Calculated properties

Hf segregated at the Σ3 (112)[1-10] symmetric tilt grain boundary in fcc Cu, one solute per 0.63 nm² of boundary area by DFT (PBEsol) (remark: the same calculation in r2SCAN missed its lab check) → impurity segregation energy from substitutional solution in bulk copper, energetically most favourable site (negative if bound) -0.53 eV